| crystal | space group | case | theory | remark | result | experimental value |
|---|---|---|---|---|---|---|
| GaCuSSe | P3m1 | As on the S site, doped with 25% arsenic | r2SCAN+D3(BJ) | - | density of states within about 0.4 eV of the Fermi level 0.183 states/eV per atom | - |
| TiRe2 | P63/mmc | - | r2SCAN meta-GGA | - | formation energy -0.26 eV/atom | - |
| SnHfSi2O8 | I-4m2 | Ge on the Sn site, 1 in every 4 substituted | DFT (PBE) | - | substitution energy 1.73 eV | - |
| Y2In3Sc3N8 | Pm | - | optB88-vdW | - | calculated band gap 0.90 eV | - |
| In2AlSb3 | P3m1 | neutral In vacancy (site 1 of 4), 36-atom cell, from the pure elements | SevenNet-0 (machine-learned potential) | - | formation energy 1.16 eV | - |
| Cr2O3 | R-3c | neutral native O interstitial, 40-atom supercell, Cr-rich conditions | PW91 | doubtful: it includes the strain energy of another functional's geometry | formation energy 6.83 eV | - |
| (110)-oriented CdMgTe2 surface | I-42d | 9.1 Å thick layer | r2SCAN meta-GGA | - | ionization energy 5.87 eV | - |
| (10-10)-oriented PtTe2 surface | P-3m1 | 7.0 Å thick layer | SevenNet-l3i5 (machine-learned potential) | - | surface energy 0.33 J/m2 | - |
| (11-20)-oriented CoFeSi4 surface | R-3m | 7.6 Å thick layer | DFT (PBEsol) | doubtful | surface energy 1.87 J/m2 | - |
| TiSiO4 | P2/c | - | DFT (PBEsol) | - | formation energy -2.90 eV/atom | - |
| diamond (C) | - | substitutional P, 1 in every 32 substituted | r2SCAN meta-GGA | - | calculated widest gap near the Fermi level 3.871 eV; calculated gap between filled and empty levels 0.000 eV | C (diamond, Fd-3m): band gap = 5.47 eV (undoped) |
| (001)-oriented Co2PtSi6 surface | Immm | 22.8 Å thick layer | DFT (PBE) | - | density of states within about 0.2 eV of the Fermi level 0.343 states/eV per atom | - |
| Al5GaAs5P | Pmm2 | - | DFT (PBE) | doubtful | mean electron effective mass 0.33 m_e | - |
| Sn2SSe3 | Pc | - | rev-vdW-DF2 | - | volume 25.5 Å³/atom | - |
| MoNbGe2Si2 | Pm | - | DFT (PBE) | - | density of states within about 0.4 eV of the Fermi level 0.341 states/eV per atom | - |
| GeSi3O8 | C2 | - | PBE+D3 | - | calculated widest gap near the Fermi level 4.853 eV; calculated gap between filled and empty levels 4.853 eV | - |
| NiCo2FeB2 | Cm | - | DFT (PBEsol) | - | lattice constant a 6.931 Å; lattice constant b 4.176 Å; lattice constant c 4.937 Å | - |
| (010)-oriented TaTiSi4 surface | P2_1/m | 7.2 Å thick layer | DFT-LDA | - | work function 4.40 eV | - |
| BiSc3O4S2 | Amm2 | - | DFT (PBEsol) | doubtful: the cell and its end members may not have kept one structure | energy of mixing from Bi2O2S and Sc2O2S in the I4/mmm structure 33.89 meV/atom | - |
| GeS2 | - | two-dimensional crystal | DFT (PBEsol) | - | ionization energy 5.58 eV | - |
| MoWS3Se | Cm | two-dimensional crystal, 1 layer thick | HSE06@PBE | - | calculated smallest direct gap 2.349 eV | - |
| (11-20)-oriented Sn2NiPtHf2 surface | R3m | 8.7 Å thick layer | r2SCAN meta-GGA | doubtful: it includes the strain energy of another functional's geometry | surface energy 2.00 J/m2 | - |
| YTiGe | P4/nmm | (100) surface, 10.0 Å film | DFT (PBE) | - | calculated band gap 0.00 eV | - |
| RuIrO4 | P-421m | Bi substituting for Ru, 1 in 4 | r2SCAN meta-GGA | - | substitution energy 1.74 eV | - |
| Ni3RuSi8 | Pm-3m | neutral Ni vacancy, 24-atom cell, from the pure elements | PET-OMat-S (machine-learned potential) | - | formation energy 2.22 eV | - |
| GaNi3 | - | (111) thin film, approximately 8 Å thick | DFT (PBEsol) | - | work function 4.92 eV | - |
| (010)-oriented Cu2ClI surface | Pmc2_1 | 21.0 Å thick layer | DFT (PBE) | - | ionization energy 4.77 eV | - |
| B2 ZnAg | - | - | DFT (PBE) | - | lattice constant a 3.184 Å; density 8.911 g/cm³; mean distance to the nearest neighbour 2.758 Å; mean distance from Ag to its 8 nearest neighbours 2.758 Å | a = 3.15 Å (β, CsCl type) |
| (001)-oriented rock-salt TiN surface | Fm-3m | 10.5 Å thick layer | PET-MAD-S 1.6 (machine-learned potential) | - | surface energy 1.32 J/m2 | - |
| (0001)-oriented Rh2O3 surface | R-3c | 4.6 Å thick layer | optB88-vdW | - | electron affinity 5.00 eV | - |
| InMg2B6 | Cmmm | - | DFT (PBEsol) | - | density of states within about 0.4 eV of the Fermi level 0.185 states/eV per atom | - |
| L12 Ni3Pt | Pm-3m | - | r2SCAN+rVV10 | - | net magnetic moment 0.71 μB/atom | saturation moment per atom = 0.415 μB (Cu3Au type, 0 K, ordered state) |